First-principles data

- rock-salt MgO, boron-for-oxygen substitution (B<sub>O</sub>), charge state +3, off-site B (interstitial–vacancy-like), free-carrier scattering neglected, defect concentration 1×10²⁰ cm⁻³: PBEsol (partly with r2SCAN force constants) + T-matrix and Boltzmann transport (remark: the same calculation in r2SCAN missed its lab check on dopants that give free carriers; the defect's scattering is probably a little low) mean defect scattering rate of 2 THz phonons 9.9 ns⁻¹, mean defect scattering rate of 3 THz phonons 49 ns⁻¹, mean defect scattering rate of 4 THz phonons 150 ns⁻¹, mean defect scattering rate of 6 THz phonons 240 ns⁻¹, mean defect scattering rate of 8 THz phonons 230 ns⁻¹, mean defect scattering rate of 12 THz phonons 280 ns⁻¹
- zinc-blende GaAs (F-43m, #216), selenium-for-arsenic substitution (Se<sub>As</sub>), q = +1, n<sub>def</sub> = 1 × 10²⁰ cm⁻³, no scattering by free carriers: PBEsol (partly with r2SCAN force constants) + T-matrix and Boltzmann transport (remark: the same calculation in r2SCAN missed its lab check on dopants that give free carriers; the defect's scattering is probably a little low) mean defect scattering rate of 0.5 THz phonons 0.0031 ns⁻¹, mean defect scattering rate of 1 THz phonons 0.073 ns⁻¹, mean defect scattering rate of 1.5 THz phonons 1.2 ns⁻¹, mean defect scattering rate of 2 THz phonons 6.2 ns⁻¹, mean defect scattering rate of 3 THz phonons 3.3 ns⁻¹, mean defect scattering rate of 4 THz phonons 6.2 ns⁻¹
- zinc-blende AlP (F-43m, #216), oxygen interstitial (O<sub>i</sub>), q = -2, n<sub>def</sub> = 1 × 10²⁰ cm⁻³, no scattering by free carriers: HSE06 (partly with r2SCAN force constants) + T-matrix and Boltzmann transport (remark: the same calculation in r2SCAN missed its lab check on dopants that give free carriers; the defect's scattering is probably a little low) mean defect scattering rate of 1 THz phonons 0.21 ns⁻¹, mean defect scattering rate of 1.5 THz phonons 1.2 ns⁻¹, mean defect scattering rate of 2 THz phonons 4.4 ns⁻¹, mean defect scattering rate of 3 THz phonons 39 ns⁻¹, mean defect scattering rate of 4 THz phonons 130 ns⁻¹, mean defect scattering rate of 6 THz phonons 100 ns⁻¹
- cubic BAs (F-43m, #216), magnesium interstitial (Mg<sub>i</sub>), q = +2, n<sub>def</sub> = 1 × 10²⁰ cm⁻³, no scattering by free carriers: r2SCAN + T-matrix and Boltzmann transport (remark: this method missed its lab check on dopants that give free carriers) mean defect scattering rate of 1.5 THz phonons 0.13 ns⁻¹, mean defect scattering rate of 2 THz phonons 0.46 ns⁻¹, mean defect scattering rate of 3 THz phonons 3.2 ns⁻¹, mean defect scattering rate of 4 THz phonons 18 ns⁻¹, mean defect scattering rate of 6 THz phonons 96 ns⁻¹, mean defect scattering rate of 8 THz phonons 88 ns⁻¹
- BN (F-43m), interstitial H, neutral, 1 unpaired electron, 1e20 defects/cm³: PBEsol (partly with r2SCAN force constants) + T-matrix and Boltzmann transport (remark: the same calculation in r2SCAN missed its lab check; leaves out scattering by the defect's spin or reorientation; from a small supercell, whose images affect the defect strongly) mean defect scattering rate of 3 THz phonons 0.047 ns⁻¹, mean defect scattering rate of 4 THz phonons 0.16 ns⁻¹, mean defect scattering rate of 6 THz phonons 0.99 ns⁻¹, mean defect scattering rate of 8 THz phonons 4.2 ns⁻¹, mean defect scattering rate of 12 THz phonons 73 ns⁻¹, mean defect scattering rate of 16 THz phonons 88 ns⁻¹
- C (Fd-3m, #227), iron interstitial (Fe<sub>i</sub>), q = -1, 1 unpaired spin, defect density 1e20 cm⁻³, without phonon-carrier scattering: HSE06 (partly with r2SCAN force constants) + T-matrix and Boltzmann transport (remark: the same calculation in r2SCAN missed its lab check on dopants that give free carriers; leaves out scattering by the defect's spin or reorientation; rough, as its spin state depends on the k-points) mean defect scattering rate of 4 THz phonons 630 ns⁻¹, mean defect scattering rate of 6 THz phonons 37 ns⁻¹, mean defect scattering rate of 8 THz phonons 120 ns⁻¹, mean defect scattering rate of 12 THz phonons 320 ns⁻¹, mean defect scattering rate of 16 THz phonons 250 ns⁻¹, mean defect scattering rate of 24 THz phonons 200 ns⁻¹
- zinc-blende GaP (F-43m, #216), hafnium-for-gallium substitution (Hf<sub>Ga</sub>), q = +1, n<sub>def</sub> = 1 × 10²⁰ cm⁻³, no scattering by free carriers: HSE06 (partly with r2SCAN force constants) + T-matrix and Boltzmann transport (remark: the same calculation in r2SCAN missed its lab check on dopants that give free carriers; the defect's scattering is probably a little low; from a small supercell, whose images affect the defect strongly) mean defect scattering rate of 0.5 THz phonons 0.048 ns⁻¹, mean defect scattering rate of 1 THz phonons 1.1 ns⁻¹, mean defect scattering rate of 1.5 THz phonons 12 ns⁻¹, mean defect scattering rate of 2 THz phonons 210 ns⁻¹, mean defect scattering rate of 3 THz phonons 82 ns⁻¹
- wurtzite BeO (P6<sub>3</sub>mc, #186), indium-for-beryllium substitution (In<sub>Be</sub>), q = -1, n<sub>def</sub> = 1 × 10²⁰ cm⁻³, no scattering by free carriers: r2SCAN + T-matrix and Boltzmann transport (remark: this method missed its lab check on dopants that give free carriers; the defect's scattering is probably a little low) mean defect scattering rate of 3 THz phonons 350 ns⁻¹, mean defect scattering rate of 4 THz phonons 380 ns⁻¹, mean defect scattering rate of 6 THz phonons 86 ns⁻¹, mean defect scattering rate of 8 THz phonons 150 ns⁻¹, mean defect scattering rate of 12 THz phonons 200 ns⁻¹, mean defect scattering rate of 16 THz phonons 250 ns⁻¹
- rutile SnO2 (P42/mnm), Fe on Sn's site, charge +1, 3 unpaired electrons, no free-carrier scattering, 1e20 defects/cm³: r2SCAN + T-matrix and Boltzmann transport (remark: this method missed its lab check on dopants that give free carriers; the defect's scattering is probably a little low; leaves out scattering by the defect's spin or reorientation; the change in the bonds probably reaches beyond the atoms calculated) mean defect scattering rate of 1.5 THz phonons 0.56 ns⁻¹, mean defect scattering rate of 2 THz phonons 2.0 ns⁻¹, mean defect scattering rate of 3 THz phonons 27 ns⁻¹, mean defect scattering rate of 4 THz phonons 52 ns⁻¹, mean defect scattering rate of 6 THz phonons 77 ns⁻¹, mean defect scattering rate of 8 THz phonons 100 ns⁻¹
- beta-Ga<sub>2</sub>O<sub>3</sub>, arsenic-for-gallium substitution (As<sub>Ga</sub>), neutral defects on octahedrally coordinated Ga sites at 1×10²⁰ cm⁻³: PBEsol (partly with r2SCAN force constants) + T-matrix and Boltzmann transport (remark: the same calculation in r2SCAN missed its lab check) mean defect scattering rate of 1.5 THz phonons 1.1 ns⁻¹, mean defect scattering rate of 2 THz phonons 4.9 ns⁻¹, mean defect scattering rate of 3 THz phonons 41 ns⁻¹, mean defect scattering rate of 4 THz phonons 50 ns⁻¹, mean defect scattering rate of 6 THz phonons 40 ns⁻¹
- bixbyite In<sub>2</sub>O<sub>3</sub>, palladium-for-indium substitution (Pd<sub>In</sub>), In site with S<sub>6</sub> symmetry, charge state +1, free-carrier scattering neglected, defect concentration 1 × 10²⁰ cm⁻³: HSE06 (partly with r2SCAN force constants) + T-matrix and Boltzmann transport (remark: the same calculation in r2SCAN missed its lab check on dopants that give free carriers; the defect's scattering is probably a little low) mean defect scattering rate of 0.5 THz phonons 0.015 ns⁻¹, mean defect scattering rate of 1 THz phonons 0.21 ns⁻¹, mean defect scattering rate of 1.5 THz phonons 0.94 ns⁻¹, mean defect scattering rate of 2 THz phonons 2.8 ns⁻¹, mean defect scattering rate of 3 THz phonons 21 ns⁻¹, mean defect scattering rate of 4 THz phonons 35 ns⁻¹
- beta-SiC, niobium-for-carbon substitution (Nb<sub>C</sub>), charge state +3, off-site Nb (interstitial–vacancy-like), free-carrier scattering neglected, defect concentration 1×10²⁰ cm⁻³: r2SCAN + T-matrix and Boltzmann transport (remark: this method missed its lab check on dopants that give free carriers; the defect's scattering is probably a little low) mean defect scattering rate of 2 THz phonons 1.3 ns⁻¹, mean defect scattering rate of 3 THz phonons 10 ns⁻¹, mean defect scattering rate of 4 THz phonons 89 ns⁻¹, mean defect scattering rate of 6 THz phonons 420 ns⁻¹, mean defect scattering rate of 8 THz phonons 230 ns⁻¹, mean defect scattering rate of 12 THz phonons 210 ns⁻¹